Simulation summary

With r²SCAN, we obtain for orthorhombic Ti-Cr-Al compound Ti3CrAl2 [Cmmm, no. 65] a C_abs/V of a small sphere in water (400–700 nm) of 10 μm²/μm³ and a C_abs/V of a small sphere in water (700–1350 nm) of 3.0 μm²/μm³.
With r2SCAN shifted to the HSE06 gap, we obtain for monoclinic lithium bismuth niobium oxide (LiBi4Nb3O14) [C2/c, no. 15] an absorption threshold for vertical transitions at α = 1 μm⁻¹ of 4.07 eV, a calculated absorption onset relative to the band gap of 0.09 eV, an absorption threshold for vertical transitions at α = 10 μm⁻¹ of 4.23 eV, an α_dir(589 nm) of 0.00 per μm and an ideal PCE at 0.5 μm absorber thickness (direct transitions only) of 0.0 %.